Simulation summary

rhombohedral InAlO3 (R3m, #160) / WC / electron band mass 0.27 mₑ
Mg4Zn2CdO7 (C2/m) / GGA-PBEsol / electron band mass 0.26 mₑ
monoclinic ordered GeSn0.5Si1.5N4 (C2, #5) / DFT-LDA / electron band mass 0.37 mₑ
trigonal Mg3S2Te (P31m, #157) / GGA-PBEsol / electron band mass 0.24 mₑ